Calculated properties

## AsIn7P6 (P1)
LDA results
theoretical HOMO-LUMO energy gap ΔE_HL: 0.192 eV

## Pb3Se2SnTe2 (P4mm), neutral Sn-on-Pb antisite (Sn_Pb) (site 2 of 3), calculated in a cell of 32 atoms
TM results
theoretical HOMO-LUMO energy gap ΔE_HL: 0.161 eV

## AsAuS4 (P-1), neutral Au-on-S antisite (Au_S) (site 3 of 4), calculated in a cell of 36 atoms
DD-PBE0 results
theoretical HOMO-LUMO energy gap ΔE_HL: 1.119 eV
net magnetic moment of the simulation cell (spin only): 1 μB
maximum atom-resolved spin moment: 0.217 μB

## BiGeTe3 (P-31m), Se atom occupying a Te lattice site (Se_Te), site fraction 1/18
rVV10 results
theoretical HOMO-LUMO energy gap ΔE_HL: 0.033 eV

## LaO6SbZr (P312), N atom occupying an O lattice site (N_O), 16.7% N-doped
TASK results
theoretical HOMO-LUMO energy gap ΔE_HL: 1.698 eV

## high-pressure clinoenstatite (MgO3Si) (C2/c), Pb atom occupying a Si lattice site (Pb_Si), site fraction 1/8
AK13 results
theoretical HOMO-LUMO energy gap ΔE_HL: 3.087 eV

## AuK5O2Te (P4/mmm), Pb atom occupying an Au lattice site (Pb_Au), site fraction 1/4
BLYP results
theoretical HOMO-LUMO energy gap ΔE_HL: 0.380 eV

## Sc2H2ClBr3 (P3m1), neutral Sc vacancy (site 1 of 2), 32-atom cell
rVV10 results
theoretical HOMO-LUMO energy gap ΔE_HL: 0.335 eV

## Na3PuO4 (Fmmm), Ce substituting for Pu, 1 in 4
HISS results
theoretical HOMO-LUMO energy gap ΔE_HL: 2.089 eV
net magnetic moment of the simulation cell (spin only): 8 μB
maximum atom-resolved spin moment: 2.677 μB

## La2MoO6 (P21/c), neutral La vacancy (V_La), calculated in a cell of 36 atoms
r²SCAN results
theoretical HOMO-LUMO energy gap ΔE_HL: 1.183 eV

## MgO3V (Cmcm)
DD-PBE0 results
theoretical HOMO-LUMO energy gap ΔE_HL: 5.077 eV
maximum atom-resolved spin moment: 0.794 μB

## Hg4Mg2Se3Te3 (P1)
LDA results
theoretical HOMO-LUMO energy gap ΔE_HL: 0.016 eV

## chalcopyrite CuGaSe2 (I-42d), Ta substituting for Ga, 1 in 10
DD-r²SCANH results
theoretical HOMO-LUMO energy gap ΔE_HL: 0.732 eV
net magnetic moment of the simulation cell (spin only): 2 μB
maximum atom-resolved spin moment: 1.159 μB

## Cs5KBi2 (P-6m2), Na substituting for K, 1 in 4
HSE06 results
theoretical HOMO-LUMO energy gap ΔE_HL: 0.189 eV

## Pb3SSeTe (P3m1), neutral Pb-on-Te antisite (Pb_Te) (site 1 of 2), calculated in a cell of 36 atoms
r²SCAN results
theoretical HOMO-LUMO energy gap ΔE_HL: 0.000 eV

## Mo2O8PrTl (P4/nnc)
r²SCAN results
remark: doubtful
theoretical HOMO-LUMO energy gap ΔE_HL: 1.177 eV

## FeSi-type GeRu, Br atom occupying a Ge lattice site (Br_Ge), site fraction 1/16
LDA results
theoretical HOMO-LUMO energy gap ΔE_HL: 0.000 eV

## TiRuFeGe (F-43m), neutral Ti vacancy, 32-atom cell
PBEsol results
theoretical HOMO-LUMO energy gap ΔE_HL: 0.000 eV

## Se3Zr (P21/m), Si atom occupying a Se lattice site (Si_Se) (site 2 of 3), site fraction 1/24
LDA results
theoretical HOMO-LUMO energy gap ΔE_HL: 0.000 eV

## AcAsAuH (P3m1), Mg atom occupying an Au lattice site (Mg_Au), site fraction 1/8
MS0 results
theoretical HOMO-LUMO energy gap ΔE_HL: 0.000 eV

## UH2O4 (Cmce), Pu substituting for U, 1 in 8
DD-RSH-CAM results
theoretical HOMO-LUMO energy gap ΔE_HL: 5.189 eV
net magnetic moment of the simulation cell (spin only): 2 μB
maximum atom-resolved spin moment: 1.790 μB

## Sn3Si13 (R3m)
LDA results
theoretical HOMO-LUMO energy gap ΔE_HL: 0.018 eV

## O7V3 (Pmmn), neutral O vacancy (Vac_O) (site 2 of 3), calculated in a cell of 40 atoms
HISS results
theoretical HOMO-LUMO energy gap ΔE_HL: 1.542 eV

## GaIn2N3 (C2221), S atom occupying a N lattice site (S_N) (next to 1 Ga and 3 In), site fraction 1/12
LDA results
theoretical HOMO-LUMO energy gap ΔE_HL: 0.000 eV

## Al6C3N2 (R-3m), Se atom occupying a N lattice site (Se_N), site fraction 1/8
PBEsol results
theoretical HOMO-LUMO energy gap ΔE_HL: 0.000 eV

## MgB4 (Pnma), Sb substituting for Mg, 12.5% Sb
HSE06 results
theoretical HOMO-LUMO energy gap ΔE_HL: 0.000 eV

## B2BaGeO6 (R-3), P atom occupying an O lattice site (P_O), site fraction 1/24
PBEsol results
theoretical HOMO-LUMO energy gap ΔE_HL: 1.023 eV

## M-YTaO4 (C2/c), Pd substituting for Y, 1 in 4
mBJ results
theoretical HOMO-LUMO energy gap ΔE_HL: 1.456 eV

## C40 CrSi2 (P6222), Te substituting for Cr, 16.7% Te
TASK results
theoretical HOMO-LUMO energy gap ΔE_HL: 0.000 eV

## Al2AsGaSb2 (P3m1), S atom occupying an As lattice site (S_As) (next to 4 Al), site fraction 1/8
r²SCAN+D3(BJ)-ATM results
theoretical HOMO-LUMO energy gap ΔE_HL: 0.000 eV

## Ca3Cu2Zn2P4 (P-3m1), neutral Zn-on-Ca antisite (next to 6 Cu and 6 P), 33-atom cell
HSE06 results
theoretical HOMO-LUMO energy gap ΔE_HL: 0.357 eV

## SScSe (P-1), neutral S vacancy (V_S), calculated in a cell of 36 atoms
HSE06 results
theoretical HOMO-LUMO energy gap ΔE_HL: 0.000 eV